Formula; Space group; System; Method; Energy of formation [eV per atom]; experimental value
Hg₅In₅As₆Se₄; C2, No. 5; -; PBE; -0.18; -
LiMo₆S₈; P1, No. 1; -; r2SCAN; -0.89; -
Ta₂O₅; I4₁/amd, No. 141; -; r2SCAN; -3.09; Ta2O5 (β, orthorhombic): formation enthalpy -2045.3 kJ/mol
Pa3Sc; Pm-3m; -; PBE; 0.10; -
Li₂PdF₄; P2₁/c, No. 14; -; r2SCAN+rVV10; -2.41; -
PbHgF₆; R-3, No. 148; -; r2SCAN+rVV10; -1.93; -
Ca₄OF₆; P4₂/nmc, No. 137; -; r2SCAN; -4.03; -
beta-SrCN₂; -; -; r2SCAN+rVV10; -1.01; SrCN2 (phase not stated): formation enthalpy -72.5 kcal/mol (298 K)
Cs2Sn2O3; Pnma; -; r2SCAN; -1.58; -
ZrNiSn half-Heusler; -; -; r2SCAN; -0.75; -
CuAlTe2; Pmc21; -; r2SCAN; -0.41; -
LaPd₂Pb; Pmma, No. 51; -; r2SCAN+rVV10; -0.76; -
ZnSiSb2; I-42d; -; r2SCAN; -0.03; -
RhH; Fm-3m, No. 225; -; r2SCAN; 0.05; -
KYZnTe3; Cmcm; -; r2SCAN+rVV10; -1.27; -
YBi₂O₄I; P4/mmm, No. 123; -; r2SCAN; -2.09; -
YPt₂Si₂; P4/nmm, No. 129; -; r2SCAN; -1.17; -
LaIrGa; Pnma, No. 62; -; r2SCAN; -0.85; -
L13 Pt₃Cu; -; -; r2SCAN; -0.14; -
LaGaSi; I4₁md, No. 109; -; r2SCAN; -0.81; -
CaScGe₂; P2₁/m, No. 11; -; r2SCAN; -0.77; -
Bi₂CdS₄; C2/m, No. 12; -; r2SCAN+rVV10; -0.53; -
RbLuS₂; R-3m, No. 166; -; r2SCAN+rVV10; -2.13; -
PaRu₃Be; Pm-3m, No. 221; no spin; r2SCAN; -0.36; -